| Formula | System | Functional | Remark | Kinetic energy of the retained atoms at the end of the 551 fs run [eV] | Final ΔE_pot (t = 551 fs) [eV] | Dissipated energy E_diss from damping that mimics the surrounding solid (end of run, 551 fs) [eV] |
|---|---|---|---|---|---|---|
| α-quartz SiO2(0001), 9.7 geminal silanols/nm², after OH → Cl exchange of 9.7 per nm² | one impact of a neutral 25 eV Ar atom, impinging normally, impact parameters 1.93 Å (Cl, 0.7 Å above the top) and 0.54 Å (O, 1.4 Å below the top), slab 0 K | r2SCAN molecular dynamics | the total energy wasn't well conserved; one trajectory, not a mean | 4.15 | 5.96 | 15.41 |